Compound & Symmetry & Case & Theory & Remark & Result \\
\hline
melilite-type Ca$_{2}$ZnSi$_{2}$O$_{7}$ & - & $\mathrm{Al_{Zn}}$ defect, 1/4 substitution & HSE & doubtful: it includes the strain energy of another functional's geometry & ΔE$_{sub}$ -0.90 eV \\
Hf2Sn2S5Se3 & P3m1 & neutral S vacancy (site 5 of 5), 48-atom cell & DFT-LDA & doubtful: the moment doesn't fit the electron count, so bands are partly filled on this k-mesh & total spin moment per cell 1.27 Bohr magnetons; largest local magnetic moment (spin contribution) 0.177 Bohr magnetons \\